DFT results

[diffusion Monte Carlo on cohesion (with LDA's fixed nodes)] Ba3SiO (Pnma): atomisation energy per atom calculated with diffusion QMC = 3.92 eV atom⁻¹
[diffusion Monte Carlo on cohesion (with LDA's fixed nodes)] Cs9(CN)2Cl7 (P31m): atomisation energy per atom calculated with diffusion QMC = 3.77 eV atom⁻¹
[diffusion Monte Carlo on cohesion (with LDA's fixed nodes)] Sr2SeI2 (R-3m): atomisation energy per atom calculated with diffusion QMC = 3.87 eV atom⁻¹
[diffusion Monte Carlo on cohesion (with LDA's fixed nodes)] cubic antiperovskite Mg3PN: atomisation energy per atom calculated with diffusion QMC = 3.37 eV atom⁻¹
[diffusion Monte Carlo on cohesion (with LDA's fixed nodes)] SrMgF4 (strontium magnesium tetrafluoride) (Cmc21): atomisation energy per atom calculated with diffusion QMC = 5.16 eV atom⁻¹
[diffusion Monte Carlo on cohesion (with LDA's fixed nodes)] LiBeAl2Sb3 (P63): atomisation energy per atom calculated with diffusion QMC = 3.11 eV atom⁻¹
[diffusion Monte Carlo on cohesion (with LDA's fixed nodes)] P2S7 (P-1): atomisation energy per atom calculated with diffusion QMC = 3.09 eV atom⁻¹
[diffusion Monte Carlo on cohesion (with LDA's fixed nodes)] Bi2SnO6 (P312): atomisation energy per atom calculated with diffusion QMC = 4.07 eV atom⁻¹
[diffusion Monte Carlo on cohesion (with LDA's fixed nodes)] Ba3(BO3)2 (barium orthoborate) (R-3c): atomisation energy per atom calculated with diffusion QMC = 6.14 eV atom⁻¹
[diffusion Monte Carlo on cohesion (with LDA's fixed nodes)] SbAs3Te6 (P21/m): atomisation energy per atom calculated with diffusion QMC = 2.51 eV atom⁻¹
[diffusion Monte Carlo on cohesion (with LDA's fixed nodes)] Cs2Se (dicesium selenide) (Fm-3m): atomisation energy per atom calculated with diffusion QMC = 2.73 eV atom⁻¹; vs lab value: Cs2Se (phase not stated): cohesive energy 2.85 eV per atom (heats of formation)
[diffusion Monte Carlo on cohesion (with LDA's fixed nodes)] CaSi2P2O2 (Fdd2): atomisation energy per atom calculated with diffusion QMC = 5.07 eV atom⁻¹